First-principles data

Ti4Nb2C3N3 [Pm] | MS2 | density of states within about 0.4 eV of the Fermi energy: 0.317 states/eV per atom
MoSe8TiW2 [No. 25], ε_biax = +2% in the (010) plane | PBE+D3(BJ) | density of states within about 0.4 eV of the Fermi energy: 0.317 states/eV per atom | energy difference ΔE with respect to the unstrained lattice: 9.872 meV/atom | mean in-plane stress (negative in compression): 3.912 GPa
Au8Ca3 [No. 229] | LDA | density of states within about 0.4 eV of the Fermi energy: 0.416 states/eV per atom
Pt2Se8SnTa [No. 10] | rev-vdW-DF2 | density of states within about 0.4 eV of the Fermi energy: 0.455 states/eV per atom
InNaO [P4/mmm] | PBE | density of states within about 0.4 eV of the Fermi energy: 0.225 states/eV per atom
diplatinum silicide [No. 62] | PBEsol | density of states within about 0.4 eV of the Fermi energy: 0.151 states/eV per atom
NbO8TiV2 [No. 47], uniaxially strained by +0.8% along [100] | PBE | density of states within about 0.4 eV of the Fermi energy: 0.497 states/eV per atom | near-EF spin polarization: 79.75 % | largest atomic spin magnetic moment: 1.328 μ_B | energy difference ΔE with respect to the unstrained lattice: 0.702 meV/atom | uniaxial tensile stress (negative in compression): 2.394 GPa
C5Ge3Pb4Ta4 [No. 156] | LDA | density of states within about 0.4 eV of the Fermi energy: 0.554 states/eV per atom